Formula	System	Theory	Remark	Initial-state contribution to the Si 2p3/2 core-level shift relative to the substrate peak [eV]
clean p(2×2)-reconstructed Si₀.₅Ge₀.₅(100) surface with asymmetric dimers	Si atom (bonded to 2 H and 2 I) of intact adsorbed SiH2I2, adsorbed at an areal density of 0.82/nm²	r2SCAN ΔSCF on r2SCAN+rVV10 geometries	its lab check passed, but had no case like this; one random arrangement of the alloy; at best metastable, as a reacted form is lower	1.87